With r2SCAN+rVV10 with HSE06 band edges, we obtain for Fm-3m PbS(100) on Fm-3m MgO(100) a valence-band edge of PbS above that of MgO of 1.74 eV and a conduction-band edge of PbS above that of MgO of -4.51 eV.
With r2SCAN+rVV10 with HSE06 band edges, we obtain for orthorhombic CaMnO3(010) grown on pyrochlore Gd2Ti2O7(100) (remark: 4f levels left out) a valence-band edge of CaMnO3 above that of Gd2Ti2O7 of 0.849 eV and a conduction-band edge of CaMnO3 above that of Gd2Ti2O7 of -1.73 eV.
Calculations on the junction between InGaAs (In fraction 0.4375) and AlAsSb (Sb fraction 0.375), (001) orientation, at the in-plane lattice constant of In0.5Al0.5As with HSE06 + SOC yield a conduction-band edge of AlAs0.625Sb0.375 above that of In0.4375Ga0.5625As of 0.773 eV, a valence-band edge of In0.4375Ga0.5625As above that of AlAs0.625Sb0.375 of 0.115 eV, a computed energy gap of In0.4375Ga0.5625As of 0.645 eV and a computed energy gap of AlAs0.625Sb0.375 of 1.53 eV.
With r2SCAN+rVV10 with HSE06 band edges, we obtain for a TiS2 contact to single-layer ZrSe2 (remark: this method failed a lab check: a barrier's change between two contacts, against spectra) a Schottky barrier Φ_n of 0.903 eV and a Schottky barrier Φ_p of 0.139 eV.
Calculations on the fcc Al(111)/hexagonal Hf(0001) interface with r2SCAN+rVV10 yield an ideal work of separation of 3.34 J m-2, a closest atomic contact across the interface of 2.72 Å and a work function of Al minus that of Hf of -0.522 eV.
With r2SCAN+rVV10 with HSE06 band edges, we obtain for cubic BaSnO3(100) grown on cubic CaS(100) a valence-band edge of BaSnO3 above that of CaS of -1.70 eV and a conduction-band edge of BaSnO3 above that of CaS of -2.51 eV.
Calculations on rutile IrO2(110) on top of cubic BaZrO3(100) with r2SCAN+rVV10 with HSE06 band edges (remark: this method failed a lab check: a barrier's change between two metals on one substrate) yield a Schottky barrier Φ_n of 2.68 eV and a Schottky barrier Φ_p of 2.00 eV.
With r2SCAN+rVV10 with HSE06 band edges, we obtain for Im-3m Cs(110) on P-3m1 MgBr2(0001) (remark: this method failed a lab check: a barrier's change between two metals on one substrate) a Schottky barrier Φ_n of -0.261 eV and a Schottky barrier Φ_p of 5.72 eV.
With r2SCAN+rVV10, we obtain for the rhombohedral AlF3(01-12)/cubic RbI(110) interface an ideal work of separation of 0.446 J m-2, a closest atomic contact across the interface of 2.80 Å and an interfacial dipole energy of 2.09 eV.
Calculations on Fm-3m CaF2(110) on I4mm BaSrTi2O6(100) [perovskite (110)] with r2SCAN+rVV10 with HSE06 band edges yield a valence-band edge of CaF2 above that of BaSrTi2O6 of -3.61 eV and a conduction-band edge of CaF2 above that of BaSrTi2O6 of 2.57 eV.
Calculations on monolayer PtSe2 on Pd(100) with r2SCAN+rVV10 with HSE06 band edges (remark: this method failed a lab check: a barrier's change between two contacts, against spectra) yield a Schottky barrier Φ_n of 1.11 eV and a Schottky barrier Φ_p of 0.630 eV.
With r2SCAN+rVV10 with HSE06 band edges, we obtain for TaN(10-11) [P-62m] on top of orthorhombic PbZrO3(011) (remark: this method failed a lab check: a barrier's change between two metals on one substrate) a Schottky barrier Φ_n of 0.646 eV and a Schottky barrier Φ_p of 2.89 eV.
With r2SCAN+rVV10, we obtain for the hexagonal Yb3Si5(10-10)/cubic KBr(100) interface (remark: this method failed a lab check: work of separation) an ideal work of separation of 0.450 J m-2.
Calculations on the hexagonal NbN(10-10)/cubic SrO(100) interface with r2SCAN+rVV10 (remark: this method failed a lab check: work of separation) yield an ideal work of separation of 0.606 J m-2.
With r2SCAN+rVV10, we obtain for the rock-salt ThP(100)/orthorhombic Ba5Sb4(100) interface a closest atomic contact across the interface of 2.95 Å and an interfacial dipole energy of -1.02 eV.
Calculations on the hexagonal Na3Sb(0001)/rhombohedral CaCN2(01-12) interface with r2SCAN+rVV10 yield an ideal work of separation of 0.393 J m-2, a closest atomic contact across the interface of 2.32 Å and an interfacial dipole energy of -0.199 eV.
With r2SCAN+rVV10, we obtain for the rock-salt LiF(100)/tetragonal BaO2(001) interface an ideal work of separation of 0.346 J m-2, a closest atomic contact across the interface of 2.39 Å and an interfacial dipole energy of -0.0409 eV.
Calculations on orthorhombic V2SiO4 [Imma] with r2SCAN yield a formation energy from the elements of -2.60 eV atom⁻¹.
With r2SCAN, we obtain for tetragonal Fe2AcBaO5 [P4/mmm] a mean atomic volume of 13.9 A^3/atom.
With r2SCAN+rVV10, we obtain for tetragonal La2O2Br [I4/mmm] a mass density of 5.99 g cm⁻³, an energy relative to competing phases of 68 meV atom⁻¹ and a cohesion energy of 6.31 eV atom⁻¹.
With r2SCAN+rVV10, we obtain for P21/m ZrS3(001) on P-4m2 AlInP2(100) [zincblende (110)] an ideal work of separation of 0.364 J m-2, a closest atomic contact across the interface of 2.08 Å and an interfacial dipole energy of -0.00594 eV.
With r2SCAN+rVV10, we obtain for the fcc Au(100)/orthorhombic Sc2S3(001) interface (remark: this method failed a lab check: work of separation) an ideal work of separation of 0.985 J m-2.
Calculations on R-3m RbErO2(10-14) on P21/m PbTi3O7(001) with r2SCAN+rVV10 yield an ideal work of separation of 1.58 J m-2, a closest atomic contact across the interface of 1.90 Å and an interfacial dipole energy of -3.55 eV.
Calculations on R-3m KLaS2(10-14) on P42/mnm TiO2(100) with r2SCAN+rVV10 yield an ideal work of separation of 0.712 J m-2, a closest atomic contact across the interface of 2.34 Å and an interfacial dipole energy of -1.34 eV.
Calculations on the rock-salt MgO(100)/cubic Si(100) interface, lattice match 2 with r2SCAN+rVV10 yield a closest atomic contact across the interface of 1.74 Å and an interfacial dipole energy of -1.80 eV.
With r2SCAN+rVV10, we obtain for the tetragonal Ti5Se4(100)/hexagonal AlN(11-20) interface a closest atomic contact across the interface of 2.04 Å and an interfacial dipole energy of -0.282 eV.
Calculations on Ba3Pt on amorphous SiO2 with r2SCAN with HSE06 band edges (remark: a learned potential made the glass; doubtful) yield a Schottky barrier Φ_p of 6.54 eV.
Calculations on the junction between PbTi0.25Ge0.75O3 and CaSnO3, (001) orientation, at the in-plane lattice constant of NdGaO3 with a dielectric-dependent hybrid + SOC yield a valence-band edge of PbTi0.25Ge0.75O3 above that of CaSnO3 of 1.60 eV, a computed energy gap of PbTi0.25Ge0.75O3 of 2.76 eV and a computed energy gap of CaSnO3 of 5.32 eV.
With r2SCAN+rVV10, we obtain for the cubic SrF2(110)/cubic SiGe(110) interface, lattice match 2 an ideal work of separation of 0.223 J m-2, a closest atomic contact across the interface of 3.08 Å and an interfacial dipole energy of -0.207 eV.
With r2SCAN+rVV10 with HSE06 band edges, we obtain for cubic BaF2(110) grown on hexagonal BaAgSb(10-10), lattice match 2 a valence-band edge of BaF2 above that of BaAgSb of -5.75 eV and a conduction-band edge of BaF2 above that of BaAgSb of 2.73 eV.
With r2SCAN+rVV10 with HSE06 band edges, we obtain for tetragonal MoSi2(001) on top of antifluorite K2Te(110) (remark: this method failed a lab check: a barrier's change between two metals on one substrate) a Schottky barrier Φ_n of 0.909 eV and a Schottky barrier Φ_p of 1.87 eV.
With r2SCAN+rVV10, we obtain for the cubic TaIr3(100)/zinc-blende ZnTe(100) interface (remark: this method failed a lab check: work of separation) an ideal work of separation of 2.61 J m-2.